Calculated properties

1. bare AlN(10-10), reacted EtSH (split into C2H5S (on Al) and H (on N)), coverage 1.08 per nm²: r²SCAN on r²SCAN+rVV10 geometries (remark: other products may be lower) adsorbate-induced VL shift vs. the surface before adsorption -0.20 eV
2. step AlF(ad) + H(ad) → HF(ad) + Al(ad) on the Mo (111) facet: r²SCAN+rVV10//rev-vdW-DF2 (remark: this method puts whole depositions too far uphill) reaction energy for separately adsorbed reactants and products 1.81 eV
3. titanium-doped zinc blende GaN, 12.5% of cation sites, with vacancy compensation on 4.17% of cation sites, unstressed, disorder represented by a single Ga40Ti6N48 quasirandom cell: r²SCAN+rVV10 effective coordination number of Ga 4.0, average first-shell bond length of Ga 1.944 Å, effective coordination number of Ti 3.9, average first-shell bond length of Ti 1.912 Å, effective coordination number of N 3.8, average first-shell bond length of N 1.939 Å
4. a-InGaZnO4 (cooling rate 3 K/ps), In atom (bonded to 6 O at 2.11 to 2.47 Å), defect-free, melt-quenched sample 3: r²SCAN (remark: such values missed their lab check, which had only other elements; a learned potential made the glass) nuclear quadrupole interaction constant C_Q(¹¹⁵In) -123 MHz, electric field gradient asymmetry parameter 0.54
5. ordered Hf0.5Zr0.5O2 in Pc, Co incorporated on the Hf sublattice, ordered alloy, lowest-energy configuration for each charge state: HSE06 (remark: the supercell may bias an open shell's anisotropy; not checked against measurements) linear strain dependence of the formation energy under in-plane biaxial tension on (001), defect charge -1, Fermi level pinned at the valence band edge 32 meV/%, formation energy strain slope, uniaxial tension ∥ [100], q = -1, EF − E_VBM = 0 3 meV/%
6. PtO2* dissociation to PtO* + O* at the (111) surface of platinum: optB88-vdW//rev-vdW-DF2 (remark: the same calculation in rev-vdW-DF2 missed its lab check) Ea from the adsorbed reactant 1.10 eV, apparent activation energy relative to the gas-phase reactant -1.86 eV
7. baddeleyite (zirconium(IV) oxide), interstitial H atom adjacent to an interstitial F atom, q = 0: r²SCAN net atomic charge from Bader analysis for one O atom 4.0 Å from the center of the defect -1.28 e, net atomic charge from Bader analysis for one O atom 4.3 Å from the center of the defect -1.35 e, net atomic charge from Bader analysis for one O atom 5.5 Å from the center of the defect -1.28 e
8. Si_Ga near the a-SiO2/a-InGaZnO4 interface (model 2), d_int = 4.2 Å (in a-InGaZnO4, from interface #1): TASK (remark: one site in one model; shallow levels aren't counted) stable defect charge from VBM to CBM of amorphous InGaZnO4 1 e